DFT results

r2SCAN+rVV10 run on isolated slab with 8 metal-atom layers built from bulk Fm-3m ZrO2 in the (111) orientation, bare, held to its symmetry (remark: not checked against measurements; keeps its phase only while its symmetry is held) finished: surface stress fxx (x along the 7.18 Å cell edge, tensile > 0) = 5.49 N/m, transverse surface stress (90° to the 7.18 Å cell axis, tensile > 0) = 5.49 N/m, absolute in-plane shear surface stress parallel to the 7.18 Å cell edge = 0.00 N/m